Computed values

hydroxylated α-cristobalite SiO2(101) with 4.9 single silanols per nm², reaction O-AlH2(NMe3)* + O3 → O-AlH(NMe3)(OOOH)* (oxidant's insertion; following O-H* + AlH3(NMe3) → O-AlH2(NMe3)* + H2; the grafted Al is bonded to one O of the surface), 1.63 nm² cell; rev-vdW-DF2//r2SCAN+rVV10 (remark: not checked against measurements); adsorption energy before reaction (negative if bound) -0.30 eV; reaction energy with the separated reactants as the zero of energy, to the product -3.83 eV; reaction energy ΔE, separated reactants → product, at the most favorable site found -3.98 eV